{"formula": "BeCd3O4", "sg": "I-42m", "xc": "r²SCAN", "calculated density [g cm⁻³]": 6.482, "average nearest-neighbour interatomic distance [Å]": 1.867, "cell parameter a [Å]": 4.772, "cell length c [Å]": 9.232, "average nearest-neighbor distance at the 4-coordinate Cd site [Å]": 2.198}
{"formula": "CuAl2O4", "sg": "Fd-3m", "measured": "density 4.6 g/cm³ (spinel, X-ray density)", "xc": "r²SCAN", "remark": "doubtful: the cell's symmetry or starting geometry may have kept it from a lower structure", "calculated density [g cm⁻³]": 4.585}
{"formula": "Ca2Sc2O5", "sg": "C2/m", "xc": "r²SCAN", "calculated density [g cm⁻³]": 3.582, "average nearest-neighbour interatomic distance [Å]": 2.125, "cell parameter a [Å]": 11.18, "unit cell dimension b [Å]": 3.927, "cell length c [Å]": 6.481, "conventional-cell β [deg]": 125.4}
{"formula": "Ba2LaAgF8", "sg": "#139", "xc": "r²SCAN", "calculated density [g cm⁻³]": 5.186, "average nearest-neighbour interatomic distance [Å]": 2.496, "cell parameter a [Å]": 6.014, "cell length c [Å]": 11.92, "average nearest-neighbor distance at the 8-coordinate Ba site [Å]": 2.649}
{"formula": "NiCu2Sn2", "sg": "#187", "xc": "r²SCAN", "calculated density [g cm⁻³]": 8.670, "average nearest-neighbour interatomic distance [Å]": 2.506, "cell parameter a [Å]": 4.291, "cell length c [Å]": 5.082, "average nearest-neighbor distance at the 11-coordinate Ni site [Å]": 2.660}
{"formula": "Mg4ZnS4Te", "sg": "#44", "xc": "r²SCAN", "calculated density [g cm⁻³]": 2.904, "average nearest-neighbour interatomic distance [Å]": 2.466, "cell parameter a [Å]": 4.086, "unit cell dimension b [Å]": 4.086, "cell length c [Å]": 28.67, "average nearest-neighbor distance at the 4-coordinate Mg site [Å]": 2.529}
{"formula": "LiAsF6", "sg": "#225", "xc": "HSE", "calculated density [g cm⁻³]": 3.009, "average nearest-neighbour interatomic distance [Å]": 1.770, "cell parameter a [Å]": 7.561, "average nearest-neighbor distance at the 6-coordinate As site [Å]": 1.730}
{"formula": "Rb4Au4SeS3", "sg": "#44", "xc": "r²SCAN", "calculated density [g cm⁻³]": 5.840, "average nearest-neighbour interatomic distance [Å]": 2.689, "cell parameter a [Å]": 6.693, "unit cell dimension b [Å]": 13.51, "cell length c [Å]": 8.204, "average distance from Se to its 2 nearest neighbors [Å]": 2.436}
{"formula": "Mg3ZnSe4", "sg": "#166", "xc": "GGA-PBEsol", "calculated density [g cm⁻³]": 4.769, "average nearest-neighbour interatomic distance [Å]": 2.692, "cell parameter a [Å]": 3.824, "cell length c [Å]": 37.47, "average nearest-neighbor distance at the 6-coordinate Se site [Å]": 2.704}
{"formula": "Cs4Cu3Ag", "sg": "#25", "xc": "r²SCAN", "calculated density [g cm⁻³]": 4.336, "average nearest-neighbour interatomic distance [Å]": 2.978, "cell parameter a [Å]": 4.777, "unit cell dimension b [Å]": 5.446, "cell length c [Å]": 12.22, "average distance from Cu to its 2 nearest neighbors [Å]": 2.468}
{"formula": "RuCu", "sg": "#129", "xc": "r²SCAN", "calculated density [g cm⁻³]": 10.77, "average nearest-neighbour interatomic distance [Å]": 2.516, "cell parameter a [Å]": 2.702, "cell length c [Å]": 6.952, "average nearest-neighbor distance at the 13-coordinate Ru site [Å]": 2.696}
{"formula": "Hf2BSe", "sg": "#160", "xc": "GGA-PBEsol", "calculated density [g cm⁻³]": 11.25, "average nearest-neighbour interatomic distance [Å]": 2.456, "cell parameter a [Å]": 3.483, "cell length c [Å]": 18.82, "average nearest-neighbor distance at the 6-coordinate B site [Å]": 2.364}
{"formula": "HfTi2GeO8", "sg": "#47", "xc": "r²SCAN", "calculated density [g cm⁻³]": 6.118, "average nearest-neighbour interatomic distance [Å]": 1.947, "cell parameter a [Å]": 3.005, "unit cell dimension b [Å]": 6.545, "cell length c [Å]": 6.553, "average nearest-neighbor distance at the 6-coordinate Ti site [Å]": 1.969}
{"formula": "Pb2HgSn2S5", "sg": "R-3m", "xc": "r²SCAN", "calculated density [g cm⁻³]": 6.839, "average nearest-neighbour interatomic distance [Å]": 2.895, "cell parameter a [Å]": 4.135, "cell length c [Å]": 49.81, "average nearest-neighbor distance at the 6-coordinate Hg site [Å]": 2.830}
{"formula": "cubic perovskite CsCdCl3", "case": "+4.5% biaxial strain in the (001) plane", "measured": "unstrained CsCdCl3 (P63/mmc): density 3.96 g/cm³ (single crystal, measured density)", "xc": "r²SCAN", "calculated density [g cm⁻³]": 3.776, "average nearest-neighbour interatomic distance [Å]": 2.874, "shortest center-to-vertex distance in the Cl coordination polyhedron [Å]": 2.559, "longest Cl–neighbour distance in the first coordination sphere [Å]": 2.748, "strain perpendicular to the (001) plane [%]": -2.674}
{"formula": "Zr3Se2S", "sg": "#155", "xc": "r²SCAN", "calculated density [g cm⁻³]": 6.618, "average nearest-neighbour interatomic distance [Å]": 2.704, "cell parameter a [Å]": 6.131, "cell length c [Å]": 10.72, "average distance from S to its 6 nearest neighbors [Å]": 2.699, "average distance from Se to its 6 nearest neighbors [Å]": 2.723}
{"formula": "ZrRuCu2", "sg": "P4/mmm", "xc": "r²SCAN", "calculated density [g cm⁻³]": 9.219, "average nearest-neighbour interatomic distance [Å]": 2.629, "cell parameter a [Å]": 3.718, "cell length c [Å]": 4.161, "average nearest-neighbor distance at the 12-coordinate Cu site [Å]": 2.737}
{"formula": "Nb2Pd3", "sg": "#71", "xc": "r²SCAN", "calculated density [g cm⁻³]": 10.58, "average nearest-neighbour interatomic distance [Å]": 2.771, "cell parameter a [Å]": 2.791, "unit cell dimension b [Å]": 3.996, "cell length c [Å]": 14.21, "average nearest-neighbor distance at the 12-coordinate Pd site [Å]": 2.816}
{"formula": "PtCu3", "sg": "#221", "case": "+2% uniaxial strain along [110]", "xc": "r²SCAN", "calculated density [g cm⁻³]": 12.74, "average nearest-neighbour interatomic distance [Å]": 2.599, "shortest center-to-vertex distance in the Cu coordination polyhedron [Å]": 2.599, "longest Cu–neighbour distance in the first coordination sphere [Å]": 2.657, "mean lateral strain ε_lat [%]": -0.693}
{"formula": "LaHfNi", "sg": "#129", "xc": "r²SCAN", "calculated density [g cm⁻³]": 9.146, "average nearest-neighbour interatomic distance [Å]": 2.645, "cell parameter a [Å]": 4.568, "cell length c [Å]": 6.545, "mean distance between the La site and its first-shell neighbors [Å]": 2.750}
{"formula": "TaSiBi", "sg": "#129", "xc": "GGA-PBEsol", "calculated density [g cm⁻³]": 12.07, "average nearest-neighbour interatomic distance [Å]": 2.729, "cell parameter a [Å]": 3.713, "cell length c [Å]": 8.338, "average nearest-neighbor distance at the 9-coordinate Bi site [Å]": 3.139}
{"formula": "ZrSe2", "sg": "Pbca", "measured": "ZrSe2 (P-3m1): density 5.47 g/cm³", "xc": "r²SCAN", "calculated density [g cm⁻³]": 5.943, "average nearest-neighbour interatomic distance [Å]": 2.661, "cell parameter a [Å]": 6.491, "unit cell dimension b [Å]": 12.69, "cell length c [Å]": 6.760, "mean distance between the Se site and its first-shell neighbors [Å]": 2.764}
{"formula": "RbTlO", "sg": "#160", "xc": "r²SCAN", "calculated density [g cm⁻³]": 6.979, "average nearest-neighbour interatomic distance [Å]": 2.563, "cell parameter a [Å]": 3.678, "cell length c [Å]": 18.63, "average nearest-neighbor distance at the 6-coordinate O site [Å]": 2.602}
{"formula": "Ag2Ga2GeO6", "sg": "#12", "xc": "HSE", "calculated density [g cm⁻³]": 6.221, "average nearest-neighbour interatomic distance [Å]": 1.951, "cell parameter a [Å]": 5.088, "unit cell dimension b [Å]": 8.825, "cell length c [Å]": 6.371, "conventional-cell β [deg]": 102.1}
{"formula": "CsLiCdO2", "sg": "#12", "xc": "HSE", "calculated density [g cm⁻³]": 5.488, "average nearest-neighbour interatomic distance [Å]": 2.257, "cell parameter a [Å]": 11.54, "unit cell dimension b [Å]": 3.630, "cell length c [Å]": 9.110, "conventional-cell β [deg]": 115.7}
{"formula": "Ta2V2CN3", "sg": "#25", "xc": "r²SCAN", "calculated density [g cm⁻³]": 10.83, "average nearest-neighbour interatomic distance [Å]": 2.142, "cell parameter a [Å]": 2.879, "unit cell dimension b [Å]": 5.555, "cell length c [Å]": 4.962, "average nearest-neighbor distance at the 6-coordinate V site [Å]": 2.139}
{"formula": "CaInAlCl6", "sg": "P312", "xc": "r²SCAN", "calculated density [g cm⁻³]": 2.486, "average nearest-neighbour interatomic distance [Å]": 2.482, "cell parameter a [Å]": 6.691, "cell length c [Å]": 6.799, "average nearest-neighbor distance for chlorine atoms [Å]": 2.345}
{"formula": "Cd8S2Te3Se3", "sg": "#1", "xc": "HSE", "calculated density [g cm⁻³]": 5.428, "average nearest-neighbour interatomic distance [Å]": 2.629, "cell parameter a [Å]": 7.198, "unit cell dimension b [Å]": 7.632, "cell length c [Å]": 8.815, "average distance from Se to its 4 nearest neighbors [Å]": 2.673}
{"formula": "Ru2GaAl", "sg": "Fm-3m", "xc": "r²SCAN", "calculated density [g cm⁻³]": 9.272, "average nearest-neighbour interatomic distance [Å]": 2.590, "cell parameter a [Å]": 5.982, "average nearest-neighbor distance at the 8-coordinate Ru site [Å]": 2.590}
{"formula": "InGa2BN4", "sg": "#6", "xc": "r²SCAN", "calculated density [g cm⁻³]": 6.130, "average nearest-neighbour interatomic distance [Å]": 1.779, "cell parameter a [Å]": 5.410, "unit cell dimension b [Å]": 3.132, "cell length c [Å]": 5.490, "conventional-cell β [deg]": 110.8}
{"formula": "WSnO4", "sg": "#65", "xc": "GGA-PBEsol", "calculated density [g cm⁻³]": 8.491, "average nearest-neighbour interatomic distance [Å]": 2.003, "cell parameter a [Å]": 6.798, "unit cell dimension b [Å]": 7.011, "cell length c [Å]": 3.008, "average nearest-neighbor distance at the 6-coordinate Sn site [Å]": 2.100}
{"formula": "LaY2Tl3S3TeSe2", "sg": "#8", "xc": "r²SCAN", "calculated density [g cm⁻³]": 6.081, "average nearest-neighbour interatomic distance [Å]": 2.931, "cell parameter a [Å]": 7.302, "unit cell dimension b [Å]": 12.69, "cell length c [Å]": 8.119, "conventional-cell β [deg]": 107.8}